First-principles data

Al8As7Sb in Pm, monoclinic, neutral H at an interstitial site (H_i), 32-atom simulation cell, with respect to the elemental phases; PBEsol; formation energy 1.60 eV
D03 Cu3Al, neutral Cu vacancy (VCu) (next to 4 Al and 4 Cu), supercell size: 32 atoms, chemical potential limit: Al-rich; r²SCAN+D3(BJ)-ATM; formation energy 0.56 eV
Se in P3121, trigonal, neutral Cu at an interstitial site (Cu_i), 27-atom simulation cell, with respect to the elemental phases; PBEsol; formation energy 1.22 eV
HgS in P63mc, hexagonal, neutral Hg vacancy (VHg) (site 3 of 3), supercell size: 36 atoms, chemical potential limit: S-rich; PET-OMat-S (machine-learned potential); formation energy 1.95 eV
GaAlN2 in P3m1, trigonal, neutral native Al interstitial (Al_i), +2% biaxial (0001) strain, 32-atom supercell, elemental reference states; PBE; formation energy 6.93 eV
Ti4Mo2AlSn in R-3m, rhombohedral, neutral Ti on the Sn site (TiSn), 32-atom simulation cell, with respect to the elemental phases; WC (remark: doubtful: it includes the strain energy of another functional's geometry); formation energy 1.35 eV
Sn2GeSiO8 in Cmm2, neutral Sn vacancy (site 2 of 2), 24-atom cell, from the pure elements; PW91 (remark: doubtful: it includes the strain energy of another functional's geometry); formation energy 10.20 eV
In8Se5S3 in Pm, monoclinic, neutral S on the Se site (SSe) (site 1 of 5), 32-atom simulation cell, with respect to the elemental phases; MACE-MPA-0+D3(BJ) (machine-learned potential); formation energy -0.24 eV
TiSn2Se6 in R-3, rhombohedral, neutral Li at an interstitial site (Li_i), 36-atom simulation cell, with respect to the elemental phases; LDA (remark: doubtful: it includes the strain energy of another functional's geometry); formation energy -2.39 eV
WS2 in P63/mmc, neutral W vacancy, 24-atom cell, W-rich; rev-vdW-DF2 (remark: doubtful: it includes the strain energy of another functional's geometry); formation energy 6.20 eV
RbBiF6 in R-3, rhombohedral, neutral native F interstitial (F_i), +2% biaxial (0001) strain, 24-atom supercell, elemental reference states; SevenNet-l3i5+D3(BJ) (machine-learned potential); formation energy 0.42 eV
Li2O in Fm-3m, neutral Li vacancy, 48-atom cell, Li-rich; PBEsol; formation energy 3.64 eV
GaSb-I, neutral Sb vacancy (VSb), supercell size: 32 atoms, chemical potential limit: Ga-rich; LDA (remark: doubtful: it includes the strain energy of another functional's geometry); formation energy 2.87 eV
CdSnGe2Te2 in R3m, rhombohedral, neutral Sn on the Te site (SnTe) (next to 3 Cd), 24-atom simulation cell, with respect to the elemental phases; PET-OMAD-S (machine-learned potential) (remark: doubtful: it includes the strain energy of another functional's geometry); formation energy 0.86 eV
Li3Mg3Hg2 in P-6m2, hexagonal, neutral Mg on the Li site (MgLi), 24-atom simulation cell, with respect to the elemental phases; PBEsol; formation energy 0.10 eV
ZnS in I-4m2, tetragonal, neutral Zn vacancy (VZn), -1.2% biaxial (001) strain, 32-atom supercell, S-rich conditions; PBE; formation energy 2.42 eV
BiSb3Se4Te2, neutral Se vacancy (VSe) (site 2 of 4) in a sheet, 20-atom simulation cell, with respect to the elemental phases; PBEsol; formation energy 1.36 eV
tetragonal Fe2As in P4/nmm, tetragonal, neutral As on the Fe site (AsFe) (9-fold site), supercell size: 24 atoms, chemical potential limit: As-rich; PBE; formation energy 0.95 eV
Nb2W2S5Se3 in P3m1, neutral S-on-Se antisite (site 2 of 3), 48-atom cell, from the pure elements; r²SCAN+D3(BJ); formation energy -0.60 eV
corundum-type In2O3 in R-3c, rhombohedral, neutral In vacancy (VIn), supercell size: 30 atoms, chemical potential limit: O-rich; PBEsol (remark: doubtful: it includes the strain energy of another functional's geometry); formation energy 4.66 eV
ZrSnHf2Si4O16 in Immm, neutral O vacancy (site 2 of 5), 24-atom cell, from the pure elements; MACE-MPA-0 (machine-learned potential); formation energy 6.14 eV
Sr2H3I in P-3m1, trigonal, neutral I vacancy (VI), 24-atom simulation cell, with respect to the elemental phases; PBEsol (remark: doubtful: it includes the strain energy of another functional's geometry); formation energy 3.80 eV
CdZn3S3Se in Cm, monoclinic, neutral Zn on the S site (ZnS) (site 4 of 6), 32-atom simulation cell, with respect to the elemental phases; vdW-DF2 (remark: doubtful: it includes the strain energy of another functional's geometry); formation energy 4.14 eV
TaMoSSe3 in P3m1, neutral Mo vacancy, 24-atom cell, from the pure elements; PBE+D3(BJ); formation energy 5.67 eV